Q: What does SCAN give for trigonal Sc2Ge2Se3S2 (P-3m1, No. 164) (remark: doubtful: it includes the strain energy of another functional's geometry)?
A: The mixing enthalpy with respect to P-3m1 Sc2Ge2Se5 and P-3m1 Sc2Ge2S5 is 17.73 meV/atom.